Computed values

Within r2SCAN with half a core hole, an O atom (neighbours Zn at 1.92 Å (which has 4 O), Zn at 2.11 Å (5 O), In at 2.12 Å (6 O), In at 2.16 Å (6 O)) in amorphous InGaZnO4 with a low mass density of 5.24 g cm⁻³ (defect-free, quenched sample 2, 1 eV broadening, energy scale calibrated to ZnO's measured peak) (remark: not checked against measurements; a learned potential made the glass) is found to have an O K-edge XANES peak height (absolute cross section, peak 1 of 2) of 1.21 Mb and a peak absorption cross section at the oxygen K edge (2nd peak out of 2) of 0.92 Mb.

An O atom (neighbours Zn at 1.83 Å (which has 3 O), In at 2.06 Å (5 O), In at 2.17 Å (6 O)) in amorphous In-Ga-Zn oxide (In:Ga:Zn = 2:1:1) (defect-free, quenched sample 1, 1 eV broadening, energy scale calibrated to ZnO's measured peak) was studied in r2SCAN with a full core hole (remark: not checked against measurements; a learned potential made the glass), where its O K-edge XANES peak height (absolute cross section, peak 1 of 3) equals 1.21 Mb, its peak absorption cross section at the oxygen K edge (2nd peak out of 3) equals 0.63 Mb and its σ_abs at the 3rd of 3 O K-edge peaks equals 0.60 Mb.

An O atom (of a hydroxyl; neighbours Zn at 1.98 Å (which has 4 O), In at 2.28 Å (5 O); H at 0.987 Å; 0.99 Å from the defect) at interstitial H (charge +1; as a hydroxyl; nearest metals Zn at 2.3 Å, In at 2.7 Å, Zn at 2.7 Å, Zn at 2.8 Å and In at 2.8 Å) in amorphous In-Zn oxide (In:Zn = 1:3) (1 eV broadening, energy scale calibrated to ZnO's measured peak) was studied in LAK with a full core hole on r2SCAN geometries (remark: not checked against measurements; a learned potential made the glass), where its O K-edge XANES peak height (absolute cross section, peak 1 of 2) equals 0.69 Mb and its peak absorption cross section at the oxygen K edge (2nd peak out of 2) equals 1.48 Mb.

An O atom (neighbours In at 2.11 Å (which has 6 O), In at 2.12 Å (4 O), Zn at 2.13 Å (4 O), In at 2.28 Å (3 O); 3.35 Å from the defect) at an O vacancy (charge 0; the missing O was bonded to 3 In; nearest metals In at 1.3 Å, In at 1.9 Å, In at 2.5 Å, In at 3.6 Å and In at 3.6 Å) in amorphous multicomponent oxide with In, Ga and Zn cations in a mole ratio of 10:1:1 (1 eV broadening, energy scale calibrated to ZnO's measured peak) was studied in r2SCAN with a full core hole (remark: not checked against measurements; a learned potential made the glass; includes a lasting rearrangement of the glass), where its O K-edge XANES peak height (absolute cross section, peak 1 of 2) equals 1.08 Mb and its peak absorption cross section at the oxygen K edge (2nd peak out of 2) equals 0.71 Mb.

An O atom (of a hydroxyl; neighbours Zn at 2.01 Å (which has 6 O), In at 2.18 Å (5 O), In at 2.36 Å (6 O); H at 0.967 Å; 0.97 Å from the defect) at interstitial H (charge +1; as a hydroxyl; nearest metals Zn at 2.4 Å, In at 2.5 Å, Ga at 2.6 Å, Ga at 2.9 Å and In at 2.9 Å) in amorphous multicomponent oxide with In, Ga and Zn cations in a mole ratio of 3:1:2 (1 eV broadening, energy scale calibrated to ZnO's measured peak) was studied in LAK with a full core hole on r2SCAN geometries (remark: not checked against measurements; a learned potential made the glass; includes a lasting rearrangement of the glass), where its O K-edge XANES peak height (absolute cross section, peak 1 of 2) equals 1.11 Mb and its peak absorption cross section at the oxygen K edge (2nd peak out of 2) equals 0.91 Mb.

Within r2SCAN with a full core hole, an O atom (neighbours Ga at 1.91 Å (which has 5 O), Zn at 1.94 Å (4 O), Zn at 2.07 Å (4 O), Zn at 2.22 Å (4 O); 3.93 Å from the defect) at an O vacancy (charge 0; the missing O was bonded to 3 In and 1 Ga; nearest metals Ga at 1.7 Å, In at 2.2 Å, In at 2.5 Å, In at 2.6 Å and Zn at 3.1 Å) in amorphous multicomponent oxide with In, Ga and Zn cations in a mole ratio of 1:3:2 (1 eV broadening, energy scale calibrated to ZnO's measured peak) (remark: not checked against measurements; a learned potential made the glass) is found to have an O K-edge XANES peak height (absolute cross section, peak 1 of 3) of 1.55 Mb, a peak absorption cross section at the oxygen K edge (2nd peak out of 3) of 0.45 Mb and a σ_abs at the 3rd of 3 O K-edge peaks of 0.45 Mb.

An O atom (neighbours Zn at 2.05 Å (which has 4 O), Ga at 2.05 Å (5 O), In at 2.17 Å (5 O), In at 2.23 Å (5 O)) in amorphous multicomponent oxide with In, Ga and Zn cations in a mole ratio of 4:1:1 (defect-free, quenched sample 4, 1 eV broadening, energy scale calibrated to ZnO's measured peak) was studied in r2SCAN with half a core hole (remark: not checked against measurements; a learned potential made the glass), where its O K-edge XANES peak height (absolute cross section, peak 1 of 3) equals 1.06 Mb, its peak absorption cross section at the oxygen K edge (2nd peak out of 3) equals 0.86 Mb and its σ_abs at the 3rd of 3 O K-edge peaks equals 0.75 Mb.

Within LAK with a full core hole on r2SCAN geometries, an O atom (neighbours Ga at 1.86 Å (which has 4 O), Zn at 1.95 Å (4 O), Zn at 2.00 Å (3 O), Zn at 2.24 Å (4 O); 2.69 Å from the defect) at an O vacancy (charge 0; the missing O was bonded to 4 Zn; nearest metals Zn at 1.6 Å, Zn at 1.7 Å, Zn at 1.8 Å, Zn at 1.9 Å and Zn at 2.7 Å) in amorphous In-Ga-Zn oxide (In:Ga:Zn = 1:3:6) (1 eV broadening, energy scale calibrated to ZnO's measured peak) (remark: not checked against measurements; a learned potential made the glass) is found to have an O K-edge XANES peak height (absolute cross section, peak 1 of 3) of 1.26 Mb, a peak absorption cross section at the oxygen K edge (2nd peak out of 3) of 0.75 Mb and a σ_abs at the 3rd of 3 O K-edge peaks of 0.47 Mb.

An O atom (neighbours In at 2.10 Å (which has 6 O), In at 2.12 Å (6 O), In at 2.13 Å (6 O)) in amorphous In-Ga-Zn oxide (In:Ga:Zn = 4:2:3) (defect-free, quenched sample 1, 1 eV broadening, energy scale calibrated to ZnO's measured peak) was studied in r2SCAN with half a core hole (remark: not checked against measurements; a learned potential made the glass), where its O K-edge XANES peak height (absolute cross section, peak 1 of 3) equals 1.14 Mb, its peak absorption cross section at the oxygen K edge (2nd peak out of 3) equals 1.13 Mb and its σ_abs at the 3rd of 3 O K-edge peaks equals 0.40 Mb.

Within LAK with a full core hole on r2SCAN geometries, an O atom (neighbours Zn at 1.92 Å (which has 4 O), Zn at 2.02 Å (4 O), In at 2.13 Å (6 O), Zn at 2.45 Å (5 O); 2.28 Å from the defect) at an O vacancy (charge 0; the missing O was bonded to 1 In and 3 Zn; nearest metals In at 1.5 Å, Zn at 1.7 Å, Zn at 2.4 Å, Zn at 2.4 Å and In at 3.4 Å) in amorphous In-Zn-O with In:Zn = 1:1 (1 eV broadening, energy scale calibrated to ZnO's measured peak) (remark: not checked against measurements; a learned potential made the glass) is found to have an O K-edge XANES peak height (absolute cross section, peak 1 of 3) of 1.07 Mb, a peak absorption cross section at the oxygen K edge (2nd peak out of 3) of 0.70 Mb and a σ_abs at the 3rd of 3 O K-edge peaks of 0.39 Mb.

Within r2SCAN with a full core hole, an O atom (neighbours In at 2.05 Å (which has 5 O), In at 2.09 Å (6 O), In at 2.09 Å (6 O)) in amorphous In-Ga-O with In:Ga = 1:1 (defect-free, quenched sample 2, rearranged to a lower form, 1 eV broadening, energy scale calibrated to ZnO's measured peak) (remark: not checked against measurements; a learned potential made the glass) is found to have an O K-edge XANES peak height (absolute cross section, peak 1 of 3) of 0.91 Mb, a peak absorption cross section at the oxygen K edge (2nd peak out of 3) of 0.80 Mb and a σ_abs at the 3rd of 3 O K-edge peaks of 0.75 Mb.

Within r2SCAN with a full core hole, an O atom (neighbours Zn at 1.95 Å (which has 4 O), Zn at 1.96 Å (4 O), Zn at 1.98 Å (4 O), In at 2.30 Å (5 O)) in amorphous In-Ga-Zn oxide (In:Ga:Zn = 5:1:6) (defect-free, quenched sample 4, 1 eV broadening, energy scale calibrated to ZnO's measured peak) (remark: not checked against measurements; a learned potential made the glass) is found to have an O K-edge XANES peak height (absolute cross section, peak 1 of 2) of 1.15 Mb and a peak absorption cross section at the oxygen K edge (2nd peak out of 2) of 0.37 Mb.

An O atom (neighbours In at 2.14 Å (which has 6 O), In at 2.18 Å (5 O), In at 2.18 Å (6 O), In at 2.21 Å (5 O)) in amorphous In-Ga-Zn oxide (In:Ga:Zn = 3:1:1) (defect-free, quenched sample 1, 1 eV broadening, energy scale calibrated to ZnO's measured peak) was studied in r2SCAN with a full core hole (remark: not checked against measurements; a learned potential made the glass), where its O K-edge XANES peak height (absolute cross section, peak 1 of 3) equals 1.06 Mb, its peak absorption cross section at the oxygen K edge (2nd peak out of 3) equals 0.75 Mb and its σ_abs at the 3rd of 3 O K-edge peaks equals 0.37 Mb.